First-principles data

Formula & Space group & System & Functional & Remark & Result & measured \\
\hline
wurtzite CdS & P6$_{3}$mc & - & r2SCAN & - & lattice thermal conductivity along a at 300 K by the Boltzmann equation in r2SCAN 12.73 W/(m K); lattice thermal conductivity along b at 300 K by the Boltzmann equation in r2SCAN 12.73 W/(m K); lattice thermal conductivity along c at 300 K by the Boltzmann equation in r2SCAN 14.08 W/(m K); free path beyond which half of the heat is carried at 300 K by the Boltzmann equation in r2SCAN 129.5 nm; mean lattice thermal conductivity with one isotope of each element at 300 K by the Boltzmann equation in r2SCAN 13.75 W/(m K); share of the heat-carrying phonons' scattering that is by four-phonon collisions in r2SCAN at 300 K 34.3 % & thermal conductivity = 14 W/(m K) (greenockite, in the basal plane), thermal conductivity = 0.2 W/(cm K) (wurtzite, along c) \\
AlCNSi & Pca2$_{1}$ & - & r2SCAN & - & volume 10.4 Å³ per atom & - \\
CuO$_{3}$Ta & C2/m & - & Boltzmann equation in r2SCAN & - & share of the lattice thermal conductivity that is tunnelling between modes at 300 K by the Boltzmann equation in r2SCAN 10.00 %; ratio of the best direction's lattice thermal conductivity to the worst's at 300 K by the Boltzmann equation in r2SCAN 2.73; lattice thermal conductivity in its worst direction at 300 K by the Boltzmann equation in r2SCAN 1.84 W/(m K); mean width of the phonons, as a share of their frequency, at 300 K by the Boltzmann equation in r2SCAN 3.11 %; mean lattice thermal conductivity in r2SCAN at 300 K 3.13 W/(m K) & - \\
ZrHg & P4/mmm & - & r2SCAN & - & ratio of the second-greatest to the greatest of the three principal plasma energies 1; share of sunlight that a flat surface absorbs 44 %; transmittance of daylight through a film 10 nm thick 35 %; plasmonic quality −ε1/ε2 at 633 nm 0.00; reflectance at 633 nm 41 %; contrast of the reflectance between polarisations at 633 nm 4 points & - \\
Ta3Pd2 & R-3m & (01-12) surface & r2SCAN+rVV10 & - & surface energy 2.35 J/m² & - \\
ε-Ag2V4O11 & C2/m & - & HSE06 & without LO-TO splitting & top optical phonon 1066 cm⁻¹ & - \\
ordered In$_{0.75}$Al$_{0.25}$As & P$\bar{4}$3m & - & G₀W₀@r2SCAN & - & complexity factor of the holes by G0W0 2.1; hole mass by G0W0, in the lightest direction 0.56 mₑ; hole mass by G0W0, in the heaviest direction 0.56 mₑ; assured complexity factor of the holes by G0W0 2.1; assured density-of-states mass of the holes by G0W0 0.93 mₑ & - \\
AlB2-type B$_{2}$Ta & - & - & r2SCAN, from the optical spectrum & - & plasma energy of the free electrons 9.28 eV & - \\
orthorhombic Gd$_{2}$O$_{5}$Ti & - & temperature: 300, mass of: Gd, mass: 47.9 & Boltzmann equation in r2SCAN+U, with Gd's mass set to 47.9 & - & mean width of the phonons, as a share of their frequency, at 300 K by the Boltzmann equation in r2SCAN+U, with one element's mass changed 1.62 %; share of the lattice thermal conductivity that is tunnelling between modes at 300 K by the Boltzmann equation in r2SCAN+U, with one element's mass changed 7.82 %; share of the heat-carrying phonons' scattering that is by four-phonon collisions at 300 K by the Boltzmann equation in r2SCAN+U, with one element's mass changed 3.6 %; free path beyond which half of the heat is carried at 300 K by the Boltzmann equation in r2SCAN+U, with one element's mass changed 42.8 nm & - \\
CaVO2 & R-3m & bands: r2scan, kelvin: 600 & r2SCAN+DMFT on the frontier bands at 600 K & - & instantaneous local moment along one axis by DMFT on the frontier bands 2.97 μB & - \\
NdBO3 & P-1 & - & r2SCAN & - & density 5.52 g/cm³; energy above competing phases 6 meV/atom & - \\
CdZn4Te5 & I-4 & temperature: 300, mass of: Cd, mass: 65.4 & Boltzmann equation in the hybrid HSE06, with Cd's mass set to 65.4 & - & mean lattice thermal conductivity at 300 K by the Boltzmann equation in HSE06, with one element's mass changed 12.81 W/(m K); lattice thermal conductivity in its best direction at 300 K by the Boltzmann equation in HSE06, with one element's mass changed 12.85 W/(m K); lattice thermal conductivity in its worst direction at 300 K by the Boltzmann equation in HSE06, with one element's mass changed 12.73 W/(m K); ratio of the best direction's lattice thermal conductivity to the worst's at 300 K by the Boltzmann equation in HSE06, with one element's mass changed 1.01; mean lattice thermal conductivity with one isotope of each element at 300 K by the Boltzmann equation in HSE06, with one element's mass changed 13.10 W/(m K); mean width of the phonons, as a share of their frequency, at 300 K by the Boltzmann equation in HSE06, with one element's mass changed 1.05 % & - \\
Ir$_{2}$La$_{5}$O$_{12}$ & C2/m & - & r2SCAN & - & shear modulus 54 GPa; Young's modulus 145 GPa & - \\
Ba$_{4}$SbSn & I4$_{1}$/amd & - & r2SCAN & - & least plasma energy over polarisations 1.82 eV; ratio of the second-greatest to the greatest of the three principal plasma energies 1; share of sunlight that a flat surface absorbs 68 %; transmittance of daylight through a film 10 nm thick 43 %; plasmonic quality −ε1/ε2 at 633 nm 0.00; reflectance at 633 nm 33 % & - \\
BiLaSn & Cmcm & compare: elements & PBEsol & - & band gap in PBEsol 0.00 eV & - \\
Bi2Sb2Te3 & R-3m & (10-14) surface & r2SCAN+rVV10 & - & surface energy 0.45 J/m² & - \\
Mn2VO5 & Pnma & - & r2SCAN+U, with HSE06's ε∞ & - & static permittivity 13.3 & - \\
BaMn$_{2}$O$_{4}$ & Pbcn & - & r2SCAN+U, at 300 K with vibrations & - & volume at 300 K with vibrations by r2SCAN+U 14.45 Å³ per atom & - \\
Co$_{2}$MgMn$_{2}$O$_{8}$ & Imm2 & - & r2SCAN+U & - & largest atomic moment 2.65 μB; magnetisation 0.00 T; lead of parallel spins over the best other order -1 meV per magnetic atom & - \\
Sc4O & Cmm2 & - & r2SCAN & - & theoretical band gap 0.00 eV & - \\
FeMn$_{3}$ & Pmmm & - & r2SCAN+DMFT at 600 K with a fixed double counting & - & daylight transmittance of a metal's 10 nm film by DMFT 18 %; paramagnet's gap in DMFT's optics 0.0 eV; weight of the conductivity under 0.5 eV by DMFT, as a share of the bands' 51 %; absorption coefficient at 5000 nm by DMFT 31.6 per μm; reflectance at 5000 nm by DMFT 85 %; solar absorptance of a flat surface by DMFT 31.4 % & - \\
tetradymite (Bi$_{2}$STe$_{2}$) & R$\bar{3}$m & - & r2SCAN+D4 & - & density 7.26 g/cm³; energy above competing phases -11 meV/atom & density = 7.3 g/cm³ (tetradymite, natural mineral) \\
W3B2 & I41/amd & - & r2SCAN & - & net moment 0.00 μB per atom & - \\
HfO$_{3}$Zn & R$\bar{3}$c & - & PBE0 & - & electronic permittivity 4.07; lowest optical vibration at Γ -39 cm⁻¹; highest vibration at Γ, with the longitudinal shift 757 cm⁻¹ & - \\
In4SnSe4 & Pa-3 & - & r2SCAN0 & - & energy of formation -0.69 eV per atom & - \\
Ba2SrTeO6 & R-3 & - & r2SCAN & - & volume 15.9 Å³ per atom & - \\
Bi$_{2}$Pd$_{3}$S$_{2}$ & I2$_{1}$3 & - & G₀W₀@r2SCAN & - & lifetime of electrons at 2 eV by G0W0 6.5 fs; inelastic mean free path of electrons at 2 eV by G0W0 1.9 nm; inelastic mean free path of electrons at 5 eV by G0W0 1.8 nm; lifetime of holes at 2 eV by G0W0 10.4 fs; inelastic mean free path of holes at 2 eV by G0W0 1.26 nm & - \\
KSr$_{8}$ & I4/mmm & - & r2SCAN & - & energy of formation 0.04 eV per atom & - \\
ordered Ga$_{0.5}$Al$_{0.5}$Sb & R3m & - & r2SCAN & - & lattice thermal conductivity in its best direction at 300 K by the Boltzmann equation in r2SCAN 42.01 W/(m K) & - \\
Sb$_{5}$Sc$_{6}$Te & C2/m & - & Ziman's formula (on r2SCAN's electron-phonon coupling, with PBEsol's spin-orbit correction) & - & rise of the phonon-limited resistivity with temperature at 300 K in r2SCAN, with any correction for spin-orbit coupling 0.371 % per K & - \\
CsGeSe$_{4}$Sm & P2$_{1}$2$_{1}$2$_{1}$ & - & r2SCAN+rVV10 & - & energy of formation -1.37 eV per atom & - \\
O$_{5}$STi & Pnma & - & HSE06, of the electrons alone, at long wavelengths & - & birefringence 0.150; refractive index 1.823 & - \\